PBEsol gives monoclinic La₈Cu₂Ag in C2/m an E_form of -0.07 eV atom⁻¹.
BLYP gives tetragonal Mg₃Pt₄Al in I4/mmm (remark: doubtful: it includes the strain energy of another functional's geometry) an E_form of -1.00 eV atom⁻¹.
PET-MAD-S 1.6 (machine-learned potential) gives CuGa2SbS2 in I-4m2 an E_form of -0.45 eV atom⁻¹.
MACE-MPA-0 (machine-learned potential) gives Ti2VSn in Cmcm an E_form of -0.22 eV atom⁻¹.
PET-OMAD-S (machine-learned potential) gives Pd3Au2Sn3 in R-3m an E_form of -0.24 eV atom⁻¹.
PBEsol predicts that Fe2NiAlC in P4/mmm has an E_form of -0.24 eV atom⁻¹.
LDA gives monoclinic SrPb₂SnTe₃S in Pm (remark: doubtful: it includes the strain energy of another functional's geometry) an E_form of -0.76 eV atom⁻¹.
SOGGA predicts that cubic MgIrRhAl in F4̄3m has an E_form of -0.69 eV atom⁻¹.